First-principles data

Compound; Symmetry; Theory; Result
orthorhombic ErAsSe; Pnma; r2SCAN+rVV10; "density 8.30 g/cm³; energy above competing phases -62 meV/atom; states at Fermi level 0.01 per eV per atom"
rhombohedral BiNi₂InO₆; R3; DFT (r2SCAN); "density 7.78 g/cm³; energy above competing phases 50 meV/atom; cohesive energy 4.37 eV/atom; states at Fermi level 0.02 per eV per atom"
monoclinic Pb₅Se₆; C2/m; r2SCAN+rVV10; "density 7.77 g/cm³; energy above competing phases 107 meV/atom; cohesive energy 3.39 eV/atom; states at Fermi level 0.54 per eV per atom"
orthorhombic La₄O₄Se₂S; Amm2; r2SCAN+rVV10; "density 5.98 g/cm³; energy above competing phases 2 meV/atom; cohesive energy 6.52 eV/atom"